The vacancy-La pair (VO–LaZr) in monoclinic O<sub>2</sub>Zr (ground-state configuration in each charge state) was studied in DFT-r2SCAN (remark: the supercell may bias an open shell's anisotropy; not checked against measurements), where its P<sub>min</sub> (q = 0), lowest principal value of the elastic dipole tensor P<sub>ij</sub> (P > 0 for expansion) equals 3.4 eV, its middle principal value of the elastic dipole tensor P<sub>ij</sub> at q = 0 (positive = expands the crystal) equals 11.7 eV and its maximum eigenvalue of the elastic dipole tensor P<sub>ij</sub> for q = 0 (positive = expansive) equals 15.7 eV.
Within DFT-PBEsol, the band of the Al-O stretch of OH bonded to two Al and Hf (one mode per cell) at the reacting site before the step O-H* + O-Hf(OH)3* → (O)2Hf(OH)2* + H2O (earlier: HfCl4 binds at O-H and loses Cl as HCl, then H2O replaces the grafted group's Cl with OH, releasing HCl (three times)) on surface-hydroxylated α-Al<sub>2</sub>O<sub>3</sub>(0001) with bridge-bonded OH at an areal density of 15.3 nm⁻² (A<sub>cell</sub> = 1.4 nm²) is found to have a d<sub>avg</sub> of the bonds involved in the stretching mode of 1.855 angstrom.
Within DFT-r2SCAN, an unsaturated bond on a Ga atom bonded to three N atoms, close to the interface of SiO<sub>2</sub> on the polar faces of GaN (0.7 Å into the GaN from interface 1, the Ga face, (0001), of GaN against SiO2, total charge 0, reaction: among the atoms of Ga-F + H2O, a step that breaks Ga-O, Ga-F and O-H and forms Ga-O, Ga-O and F-H) (remark: one path at one site in one model; a more direct path may be much lower; an end point may not be fully relaxed; may include a change elsewhere in the stack; not checked against measurements) is found to have a relative energy of the transition structure (zero: neutral passivated defect alone + gaseous H<sub>2</sub>O) of -0.13 eV.
the Al/Ru-terminated RuAl(110) slab with Sn substituted for one of its top-layer Ru atoms was studied in rev-vdW-DF2 (remark: this method missed its lab check on pure metals), where its Sn-for-Ru substitution energy vs. α-Sn(s) and Ru(s) equals -1.07 eV and its segregation energy ΔE<sub>seg</sub> referenced to a like site 4.2 Å beneath the surface (negative values favour this site) equals -2.46 eV.
Within DD-PBE0 on HSE06 geometries, Te on P's site next to a vacancy of Ga in zinc-blende GaP (F-43m) (charge +1, spin 3/2, about C3v symmetry, nucleus: Ga with 4 P at 2.35 to 2.36 Å, 2.35 Å from the atom with the most spin, mean of 6 alike) (remark: the ground state is unsure; the isotropic part lacks core polarization) is found to have an isotropic hyperfine parameter a(⁶⁹Ga) of -18.4 MHz and a ⁶⁹Ga anisotropic hyperfine parameter b (A∥ = a + 2b) of 1.08 MHz.
Within DFT-HSE06, substitutional Sr on the Al site (SrAl) in luzonite-type AlAs<sub>4</sub>Ga<sub>3</sub> (ordered phase of the alloy) (remark: a lower state may be missing; not checked against measurements) is found to have a (0/−1) charge transition level above the VBM of 0.44 eV and a (0/−1) charge transition level below the CBM of 1.23 eV.
Within PBE0-D3(BJ)/SMD//B3LYP-D4, the aqueous cleavage of the Si-N bond of SiF3-N(SiH3)2 (a cluster model of silicon nitride) by water (helped by acetic acid) (3 further explicit waters, etchant at 1 mol/L, associative path) (remark: this method missed its lab check) is found to have a G<sub>rel</sub> of the 4th TS (Si–N bond-breaking step, 25 °C, separated reactants as reference) of 15.4 kJ mol⁻¹ and a G(product complex) − G(separated reactants) at 25 °C of -11.9 kJ mol⁻¹.
Within DFT-r2SCAN, an In atom (with a share of the trapped electrons; neighbours O at 2.09, 2.10 and 2.11 Å; nearest metal In at 2.74 Å; 2.12 Å from the defect) at an O vacancy (charge 0; the missing O was bonded to 3 In and 1 Zn; nearest metals In at 1.8 Å, In at 2.1 Å, Zn at 2.4 Å, In at 2.4 Å and Ga at 2.9 Å) in amorphous In-Ga-Zn oxide (In:Ga:Zn = 3:1:1) (remark: not checked against measurements; a learned potential made the glass; with the core hole its sign may differ) is found to have a ΔE<sub>B</sub>(In 1s, initial state) with respect to the pristine-film In average of 0.52 eV and an initial-state contribution to the In 1s binding energy shift, referenced to the same atom with no defect present of 0.30 eV.
Within r2SCAN ΔSCF on r2SCAN+rVV10 geometries, a C atom (in C2H5S; bonded to 2 H, C and S) of reacted EtSH (split into C2H5S (on W) and H (on W)) on O-covered W(110) (0.50 ML, threefold sites, 2×1) (surface coverage 0.88 nm⁻²) (remark: its lab check passed, but had no case like this; other products may be lower) is found to have a binding energy of the C 1s photoemission line (zero at the Fermi level, calibrated using one measured line) of 284.71 eV.
Within optB88-vdW//rev-vdW-DF2, the N<sub>2</sub>H<sub>4</sub> adsorbate on Rh(211) precovered with ethylcyclopentadienyl at an areal density of 1.7 nm⁻² (lateral cell area: 1.78 nm²) (remark: the same calculation in rev-vdW-DF2 missed its lab check on clean surfaces) is found to have an adsorption energy, with more negative values meaning stronger binding of -1.45 eV.
Within r2SCAN on HSE06 geometries, the vacancy-S pair (VAl–SN) in AlN (charge 0, spin 1, about Cs symmetry, nucleus: N with 4 Al at 1.89 to 1.90 Å, 2.9 Å from the atom with the most spin, mean of 2 alike, the lower in isotropic coupling's size of 2 such) is found to have a ¹⁴N nuclear quadrupole coupling constant of -0.05 MHz and a spin density integrated over the atom's Voronoi cell of 0.034 electrons.
hydrogen interstitial defect in amorphous In-Hf-Zn oxide of metal composition In:Hf:Zn = 3:1:2 (charge state -1, present as –OH, cation shell of O: In (2.13 Å), Hf (2.24 Å), In (2.24 Å), second O neighbor of H at 1.65 Å) was studied in DFT-r2SCAN (remark: a learned potential made the glass; this method's wavenumbers just missed their lab check), where its O-H stretching vibration wavenumber without anharmonic correction equals 3037 1/cm, its O-H bond length equals 0.997 angstrom and its H Bader charge equals 0.58 e.
Within PBEsol on HSE06 geometries, the O-Sc pair (O<sub>i</sub>–Sc<sub>Si</sub>) in 4H-CSi (4H polytype, charge +1, spin 1, on the quasi-cubic site of Si, about C1 symmetry, nucleus: Si with 1 O at 1.68 Å and 3 C at 1.84 to 1.86 Å, 2.63 Å from the atom with the most spin) (remark: the ground state is unsure) is found to have a spin density integrated over the atom's Voronoi cell of 0.013 electrons.
Within optB88-vdW//rev-vdW-DF2, MoO<sub>2</sub>Br<sub>2</sub>* dissociation to MoO<sub>2</sub>Br* + Br* on CO/Mo(321) with 7.2 CO species/nm² (lateral cell area: 1.11 nm²) (remark: the same calculation in rev-vdW-DF2 missed its lab check on clean surfaces' barriers; the saddle has no imaginary mode on a rigid slab; the layer rearranges into a higher form than its reference, and a lower one may exist) is found to have an apparent activation energy relative to the gas-phase reactant of -4.09 eV.
Within HSE06 on r2SCAN geometries, an O atom (bonded to 3 Ga; 2.84 Å from the defect) at interstitial H (charge -1; as H on metal; nearest metals Ga at 1.6 Å, Zn at 2.4 Å, Ga at 2.8 Å, Zn at 2.9 Å and Ga at 3.0 Å) in amorphous indium gallium zinc oxide with an atomic ratio of In:Ga:Zn = 1:4:1 (remark: such values missed their lab check; a learned potential made the glass; usually not the lowest form at this charge; the sign means little, as η is near 1) is found to have a nuclear quadrupole coupling constant C_Q of ¹⁷O of 4.06 MHz.
A C atom (bonded to 3 H and N) of intact adsorbed HNEtMe on pristine TiN (100) facet (surface coverage 0.86 nm⁻²) was studied in r2SCAN on r2SCAN+rVV10 geometries, where its Bader effective charge of carbon in the ground state equals 0.29 e.
V_O near the amorphous-Al<sub>2</sub>O<sub>3</sub>/ZnO(11-20) interface (5.3 Å into the amorphous Al2O3 from interface 1, total charge 0, reaction: the O vacancy + H2 → 2 H on its cations) was studied in RPBE + transition-state theory with a kT/h prefactor (remark: one path at one site in one model; not checked against measurements), where its log10 of the ZPE-corrected forward rate constant in s⁻¹ at 125 °C equals 4.6, its log10 of the ZPE-corrected forward rate constant in s⁻¹ at 400 °C equals 8.2, its log10 of the reverse-reaction rate per second with zero-point vibrational energy correction, 125 °C equals -7.9 and its log10 of the reverse-reaction rate per second with zero-point vibrational energy correction, 400 °C equals 0.9.
V_N with H added near the fully strained Al<sub>0.25</sub>Ga<sub>0.75</sub>N/GaN(0001) interface (1.0 Å into the Al0.25Ga0.75N from interface 1, the Ga face, (0001), of GaN against Al0.25Ga0.75N) was studied in DFT-r2SCAN (remark: one site in one model; a metastable level in HSE06; the passivant doesn't stay bonded at the defect; the same calculation in HSE06 missed its lab check), where its ε(+2/+1) − E<sub>VBM</sub>, GaN equals 1.92 eV.
Within r2SCAN-D4//ωB97X-D3(BJ), the gas-phase protolysis Ru(OH)F4 + H2O → Ru(OH)2F3 + HF (remark: the same calculation in ωB97M-V missed its lab check on activation energies; the saddle lies below the separated products; spin-contaminated) is found to have a 298 K activation enthalpy for the doublet channel measured from the separated-reactant asymptote of -1.5 kJ mol⁻¹.
Si-N bond breaking by H<sub>2</sub>PO<sub>4</sub>⁻(aq) in SiCN modeled as a Si(CH<sub>3</sub>)<sub>3</sub>-NHSiH<sub>3</sub> cluster (3 additional explicit water molecules, 1 M etchant, direct pathway without adduct formation) was studied in ωB97M-V/C-PCM//B3LYP-D4 (remark: this method missed its lab check; ωB97M-V's Si-N barriers are far below those from measured etch rates), where its Gibbs free energy barrier at 25 °C (largest rise from the reactants or any preceding minimum) equals 115.2 kJ mol⁻¹ and its log10 k (Eyring, per bond, k in s⁻¹, 25 °C, 1 M etchant) equals -7.4.
Within DD-PBE0 on HSE06 geometries, the Mg-La pair (MgHf–LaHf) in HfO<sub>4</sub>Zr (Pc) (polar orthorhombic phase, Hf and Zr in alternate (001) planes, charge 0, spin 1/2, about C1 symmetry, nucleus: Zr with 7 O at 2.04 to 2.30 Å, 2.1 Å from the atom with the most spin) (remark: a lower, rearranged state exists) is found to have a ⁹¹Zr quadrupole coupling constant C<sub>Q</sub> of -51.5 MHz and a spin density integrated over the atom's Voronoi cell of -0.007 electrons.
neutral-water cleavage of the Si-Si bond in SiH<sub>3</sub>-SiH<sub>3</sub>, a cluster model for silicon, in the aqueous phase (+6 explicit H2O, pure H2O, associative) was studied in LC-ωPBE-D3(BJ)/SMD//B3LYP-D4 (remark: this method missed its lab check), where its Gibbs free energy barrier at 25 °C (largest rise from the reactants or any preceding minimum) equals 130.4 kJ mol⁻¹ and its log10 k (Eyring, per bond, k in s⁻¹, 25 °C, pure water) equals -10.1.
SiI2N(C(CH3)(NCH(CH3)2))(CH(CH3)2) adsorbed on Ni/Si-terminated NiSi(010) (axes b < a < c) was studied in optB88-vdW//rev-vdW-DF2 (remark: the same calculation in rev-vdW-DF2 missed its lab check; some starts fell apart, so it may be short-lived), where its formation energy with gas-phase CH<sub>4</sub>, NH<sub>3</sub>, SiH<sub>4</sub>, HI and H<sub>2</sub> molecules as reference equals 2.23 eV.
Within r2SCAN ΔSCF, the vacancy-N pair (VGe–NGe) in Ge (at the measured lattice, charge -1, atom: Ge with 1 N at 1.95 Å and 3 Ge at 2.47 to 2.53 Å, 2.0 Å from the defect) (remark: such values missed their lab check; the ground state's spin is unsure; one k-point can split like atoms by about 0.3 eV) is found to have a Ge 2p core-level shift relative to the perfect crystal of 0.27 eV, a Ge 2p BE shift due to initial-state effects, relative to the perfect lattice of 0.13 eV and a core-hole screening component of the germanium 2p XPS chemical shift vs. the defect-free crystal of 0.14 eV.
the Al(100) surface carrying 6.3 adsorbed iodine atoms per nm², with no termination before adsorption (A = 1.27 nm² per surface cell) was studied in r2SCAN+rVV10 (remark: a rebuilt layer, which a real surface needn't reach; from a provisional projection), where its average back-bond ICOHP to Al before surface modification (bonds that stay intact, surface Al that receives 1 added I) equals -1.99 eV and its mean ICOHP of remaining aluminum–aluminum back bonds after the modification at surface Al attached to 1 added I equals -1.78 eV.
Within HISS, N substituting for O near the a-Al<sub>2</sub>O<sub>3</sub>/a-InGaZn<sub>4</sub>O<sub>7</sub> interface (in the amorphous Al<sub>2</sub>O<sub>3</sub>, 0.3 Å away from interface 1) (remark: one site in one model; includes a wider rearrangement of the stack; the same calculation in HSE06 missed its lab check) is found to have a (+4/+2) charge transition level above the a-InGaZn<sub>4</sub>O<sub>7</sub> VBM of 1.56 eV and a (+2/+1) charge transition level above the a-InGaZn<sub>4</sub>O<sub>7</sub> VBM of 1.86 eV.
sodium interstitial in amorphous Ni<sub>55</sub>W<sub>45</sub> (starting positions at the largest voids, after relaxation, mean over sites) was studied in DFT-r2SCAN (remark: not checked against measurements; a learned potential made the glass), where its insertion energy relative to bulk Na equals 2.74 eV and its E<sub>sol</sub> at the saddle point of the easiest hop, referenced to bulk Na equals 4.60 eV.
RuCl2(CO)3 adsorbed on Ru(0001) with a precoverage of 7.9 CO nm⁻² (supercell area of 1.02 nm²) was studied in optB88-vdW//rev-vdW-DF2 (remark: the same calculation in rev-vdW-DF2 missed its lab check on clean surfaces), where its adsorption energy, with more negative values meaning stronger binding equals -2.37 eV.
a rearranged form of bare β-Si3N4(0001), after replacing 2.7 N per nm² by 3 Br each (1.50 nm² cell) was studied in r2SCAN+rVV10 (remark: a rebuilt layer, which a real surface needn't reach), where its vacuum potential energy step change from the unmodified surface, relative to the deep-slab potential equals 0.03 eV.
Within DD-RSH-CAM, substitutional W on the Zn site (WZn) in MgO<sub>2</sub>Zn (Pmc2<sub>1</sub>) (ordered phase of the alloy) is found to have a nearest-neighbor W-O distance (charge state +4) of 1.79 angstrom, a displacement of W from the lattice site in charge state +4 of 0.25 angstrom, a nearest-neighbor W-O distance (charge state +3) of 1.82 angstrom, a displacement of W from the lattice site in charge state +3 of 0.29 angstrom, a nearest-neighbor W-O distance (charge state +2) of 1.92 angstrom and a displacement of W from the lattice site in charge state +2 of 0.32 angstrom.
A C atom (bonded to 2 H, N and C; one of 2 alike) of intact adsorbed trimethyl(pyrrolidino)silane on bare Cu(111) (coverage 0.67 per nm²) was studied in PBEsol ΔSCF on r2SCAN+rVV10 geometries (remark: its lab check passed, but had no case like this), where its binding energy of the C 1s photoemission line (zero at the Fermi level, calibrated using one measured line) equals 285.34 eV.
Within PBEsol on HSE06 geometries, substitutional Y on the Ti site (YTi) in rutile (O<sub>2</sub>Ti) (charge 0, spin 1/2, about C1 symmetry, nucleus: O with 3 Ti at 1.92 to 2.05 Å, 2.75 Å from the atom with the most spin) is found to have a ¹⁷O Fermi contact term of -2.92 MHz, a ¹⁷O anisotropic HFCC A<sub>aniso</sub> (A∥ = A<sub>iso</sub> + 2A_aniso) of -5.57 MHz and a spin density integrated over the atom's Voronoi cell of 0.035 electrons.